Simulation summary

* Rh2IrTa3 (space group P4/mmm), v_Ta^{0} (next to 4 Ir, 4 Rh and 4 Ta), relative to the pure elements, supercell of 24 atoms: SevenNet-l3i5 (machine-learned potential) formation energy 1.62 eV
* AlGa3P3As (space group Pm), Ga_P^{0} (next to 2 Al and 2 Ga), relative to the pure elements, supercell of 32 atoms: r2SCAN+SOC formation energy 3.41 eV
* (110) GaRuCrV surface (space group F-43m), d_slab = 8.4 Å: SCAN+rVV10 (remark: doubtful) DOS within ~0.2 eV of EF 0.574 states/eV per atom, spin polarisation in the vicinity of the Fermi level -0.85 %, maximum atom-resolved spin moment 3.597 Bohr magnetons
* Zn2CdMgO4 (space group P2/m), v_Mg^{0}, relative to the pure elements, supercell of 32 atoms: r2SCAN-L (remark: doubtful: it includes the strain energy of another functional's geometry) formation energy 6.07 eV
* Pd4TiZrHf2Ge8 (space group I4mm): r²SCAN calculated density 9.286 g/cm^3, average distance from each atom to its closest neighbor 2.661 Å, a-axis length 5.461 Å, lattice constant c 18.02 Å, average distance from Ti to its 12 nearest neighbors 2.902 Å, average distance from Zr to its 12 nearest neighbors 2.915 Å
* Au2CaGe2 (space group I4/mmm), H_i^{0}, simulation box of 25 atoms: HSE DOS within ~0.4 eV of EF 0.256 states/eV per atom
* BaZn2AsSb (space group P4/nmm), (100) surface, 4.8 Å film: r²SCAN average distance from each atom to its closest neighbor 2.750 Å, extent of the slab's atomic coordinates along the surface normal 2.795 Å, minimum nearest-neighbour distance 2.563 Å
* (100) InK3Br4 surface (space group I4/mmm), d_slab = 16.3 Å: HSE03 electron affinity χ 1.80 eV
* Ga8Ag3Y3 (space group C2/m), Lu_Y (17-fold site), substituted fraction x = 1/6: GGA-PBEsol DOS within ~0.4 eV of EF 0.289 states/eV per atom
* IrCo3Ce2B4C2 (space group C222): r²SCAN enthalpy of formation -0.51 eV/atom
* (010) Ag2CaBa2S4 surface (space group C2/m), d_slab = 6.1 Å: r²SCAN electron affinity χ 3.07 eV
* ZnHgSe2 (space group P3m1), Ga_Zn (site 4 of 4), substituted fraction x = 1/12: rev-vdW-DF2 (remark: doubtful: it includes the strain energy of another functional's geometry) ΔE_sub 0.83 eV
* HgZnTe2 (space group Pna21), neutral Hg vacancy, 32-atom cell: DFT-LDA computed widest DOS gap near the Fermi level EF 0.423 eV, computed ε(lowest unoccupied) − ε(highest occupied) 0.000 eV
* (010) Al2In4Sr3 surface (space group C2/m), d_slab = 7.3 Å: r²SCAN average distance from each atom to its closest neighbor 3.010 Å, extent of the slab's atomic coordinates along the surface normal 5.143 Å, minimum nearest-neighbour distance 2.757 Å
* Zr2In (space group P63/mmc), neutral In vacancy, 36-atom cell: r²SCAN DOS within ~0.4 eV of EF 1.030 states/eV per atom
* (11-20) ZnNiIrSr surface (space group R3m), d_slab = 8.4 Å: HSE DOS within ~0.2 eV of EF 0.444 states/eV per atom
* (110) quaternary Heusler SnCoRhMn surface, d_slab = 6.4 Å: HSE magnetic moment 1.45 μB/atom
* LiMgN (space group F-43m), (110) surface, 7.0 Å film: r2SCAN+rVV10 ionisation energy 4.30 eV
* (001) InTa4 surface (space group I4/m), d_slab = 6.9 Å: GGA-PBEsol DOS within ~0.2 eV of EF 0.906 states/eV per atom
* NiOsY2Si2Ge2 (space group Pm): HSE computed E_gap 0.00 eV
* (110) W2VGe3Si3 surface (space group I4mm), d_slab = 6.8 Å: MACE-MPA-0 (machine-learned potential) E_surf 1.45 J/m^2
* (11-20) MgCa4Te5 surface (space group R-3m), d_slab = 8.8 Å: HSE computed E_gap 2.51 eV
* (010) Sn2HfGeO8 surface (space group Immm), d_slab = 10.0 Å: HSE computed E_gap 2.50 eV
* MoNiAs (space group P-62m), (10-10) surface, 10.3 Å film: r2SCAN+rVV10 DOS within ~0.2 eV of EF 0.705 states/eV per atom